First-principles data

Crystal & Space group & Theory & Result \\
\hline
RbSbP2Se6 & P21 & r2SCAN, for one domain at 0 K & unsigned longitudinal piezoelectric modulus d in the c direction 0.0 pC/N \\
ordered Na$_{0.25}$Li$_{0.75}$I & #29 & r2SCAN+rVV10, for one domain at 0 K & unsigned longitudinal piezoelectric modulus d in the c direction 54.3 pC/N \\
CsV3O6(SeO3)(TeO3) & P63 & PBEsol, for one domain at 0 K & unsigned longitudinal piezoelectric modulus d in the c direction 7.7 pC/N \\
TiVN$_{3}$ & #9 & r2SCAN, for one domain at 0 K & unsigned longitudinal piezoelectric modulus d in the c direction 0.1 pC/N \\
Na3(SeO4)F & P-43m & r2SCAN, for one domain at 0 K & unsigned longitudinal piezoelectric modulus d in the c direction 0.0 pC/N \\
Cd$_{2}$GeS$_{4}$ & #121 & PBEsol, for one domain at 0 K & unsigned longitudinal piezoelectric modulus d in the c direction 0.0 pC/N \\
Na$_{4}$Mg$_{5}$Se$_{5}$Cl$_{4}$ & #31 & r2SCAN, for one domain at 0 K & unsigned longitudinal piezoelectric modulus d in the c direction 28.2 pC/N \\
magnesium orthotitanate & #160 & r2SCAN, for one domain at 0 K & unsigned longitudinal piezoelectric modulus d in the c direction 1.6 pC/N \\
NaHoTi$_{2}$O$_{6}$ & #6 & r2SCAN, for one domain at 0 K & unsigned longitudinal piezoelectric modulus d in the c direction 12.4 pC/N \\
Ca2MgGaN3 & Cm & r2SCAN, for one domain at 0 K & unsigned longitudinal piezoelectric modulus d in the c direction 0.6 pC/N \\
Ba$_{2}$ZnO$_{3}$ & #63 & a symmetry test for piezoelectricity & unsigned longitudinal piezoelectric modulus d in the c direction 0.0 pC/N; maximum thickness-mode coupling k_t² for longitudinal bulk acoustic waves 0.0 %; maximum longitudinal piezoelectric coefficient d$_{33}$ 0.0 pC/N; maximum longitudinal piezoelectric stress coefficient 0.00 C m⁻²; max. clamped-film piezoelectric constant e31,f 0.00 C m⁻²; maximum longitudinal piezoelectric voltage coefficient 0 mV m/N \\
Ba(OH)F & #44 & r2SCAN+rVV10, for one domain at 0 K & unsigned longitudinal piezoelectric modulus d in the c direction 1.4 pC/N \\
CaGeP$_{2}$Se$_{6}$ & #4 & r2SCAN, for one domain at 0 K & unsigned longitudinal piezoelectric modulus d in the c direction 0.0 pC/N \\
YBiMoO$_{6}$ & #29 & r2SCAN, for one domain at 0 K & unsigned longitudinal piezoelectric modulus d in the c direction 11.8 pC/N \\
Ba$_{4}$Ti$_{3}$O$_{10}$ & #42 & r2SCAN, for one domain at 0 K & unsigned longitudinal piezoelectric modulus d in the c direction 23.2 pC/N \\
rhombohedral Cl$_6$K$_3$Tb & R3 & r2SCAN, for one domain at 0 K & unsigned longitudinal piezoelectric modulus d in the c direction 14.4 pC/N \\